Simulation summary

| Formula | Case | Method | Remark | Shortest Ru-N distance across the interface [Å] | Shortest Ru-Ti distance across the interface [Å] |
|---|---|---|---|---|---|
| coincidence interface of Ru(0001) with Ti-terminated TiN(111) | matched at 16:13 surface cells, rotated by 13.9°, TiN strained by 0.3% and 0.3% | r2SCAN | an idealized interface | 3.45 | 2.41 |